DFT results

A free-standing [100] nanowire (d = 0.99 nm) of tantalum mononitride (TaN) [Fm-3m, No. 225] (modeled as a periodic Ta16N16 cell of 32 atoms) was studied in PBEsol on rescaled r²SCAN geometries (remark: functionals differ widely on its moments), where its largest local magnetic moment on any atom equals 0.00 μ_B.
The boron-phosphorus pair (B_Si–P_Si) in sinoite (disilicon dinitride oxide) (lowest-energy structure taken separately for each charge) was studied in DD-r²SCAN (remark: the pair may not be bound; not checked against measurements), where its transition level (0/2-) above Ev equals 6.27 eV, its d(ET − EV)/dp, 0/-2 level equals 26 meV/GPa and its pressure coefficient of the (0/-2) transition level relative to the conduction band, as depth below the CBM equals 37 meV/GPa.